{"formula": "Ta(NMe2)5 adsorbed on bare C54-TiSi2(001)", "case": "coverage 0.64 per nm², intact", "xc": "rev-vdW-DF2", "remark": "the thin slab distorts; the surface is metastable, as it has a lower form; at best metastable, as a reacted form is lower in r2SCAN+rVV10", "d_min(H_ads-Ti_surf) [angstrom]": 2.19}
{"formula": "atomic H adsorbed on bare TiN(111), ending in Ti", "case": "coverage 1.08 per nm²", "xc": "rev-vdW-DF2", "d_min(H_ads-Ti_surf) [angstrom]": 1.98}